GGA-PBEsol gives orthorhombic PtCu4Zn2 (space group Immm) (wavelength: 800, thickness: 10) a smallest eigenvalue of the plasma frequency tensor of 7.05 eV, a middle principal plasma frequency normalised by the highest of 0.92, a reflectance R at λ = 800 nm of 84 %, a localised surface plasmon Q factor (−ε1/ε2) for 800 nm light of 2.13, a L* colour parameter of 84 and an a* value of 0.00.
r2SCAN meta-GGA predicts that V3ReOs (space group R3m) has a ΔEf of -0.41 eV atom⁻¹.
r2SCAN meta-GGA gives orthorhombic ThSiS (space group Imm2) an average volume per atom of 22.1 A^3/atom.
r²SCAN+rVV10 gives orthorhombic CsSbO2 (space group Pbcm) a ΔEf of -1.66 eV atom⁻¹.